Simulation summary

According to ωB97M-V/SMD//B3LYP-D4 with no outer waters, the monocation [CaF(H₂O)₇]⁺ in water solution (dodecahedral, singlet) has a Wiberg bond order from Ca to F of 0.04, a lowest Wiberg bond order from Ca to water of 0.04 and a highest Wiberg bond order from Ca to water of 0.06.